| compound | symmetry | system | method | remark | result |
|---|---|---|---|---|---|
| CdSnZnO3 | P21/m | - | mBEEF | - | calculated widest gap near the Fermi level 1.001 eV; calculated gap between filled and empty levels 1.001 eV |
| B5PAs2Sb2 (010) surface | Imm2 | 5.2 Å film | PET-OMat-S (machine-learned potential) | - | surface energy 1.3 J/m² |
| Pb3S2Se (010) surface | C2/c | 6.3 Å film | optB86b-vdW | doubtful: it includes the strain energy of another functional's geometry | surface energy 0.7 J/m² |
| Pb2SnS2Se | Pm | arsenic on the sulfur site (site 4 of 4), 1 in 8 | HSE06 | - | substitution energy 1.4 eV |